formula	symmetry	case	functional	remark	mass-weighted displacement ΔQ between charge states -1 and -2 [amu^½ Å]	largest atom displacement on changing charge state, -1/-2 [Å]
HfO2	Pca21	Mg on Hf's site, net spin 1 μB at charge -1 and 0 μB at charge -2	DD-r2SCAN	one charge is never the lowest (negative U)	3.16	0.17